Computed values

Compound & Case & Theory & Remark & Quadrupole coupling C_Q of ⁷¹Ga [MHz] & Field-gradient asymmetry η \\
\hline
a-InGaZnO$_4$ & Ga atom (bonded to 4 O at 1.85 to 1.89 Å), undefected host, quenched structure no. 1 & r2SCAN meta-GGA & such values missed their lab check; a learned potential made the glass & 12.8 & 0.36 \\